First-principles data

CH3CH(CH3)CH2C(CH3)CH3* → CH3CH(CH3)CHC(CH3)CH3* + H* on Ru(10-11) by rev-vdW-DF2 -> TS C···H distance (bond cleavage) 1.47 Å, rigid-slab imaginary frequency at the first-order saddle point, given as a positive number 626 1/cm, q_ads(TS), net Bader charge -0.14 e, ΔZPE‡ (forward) -0.11 eV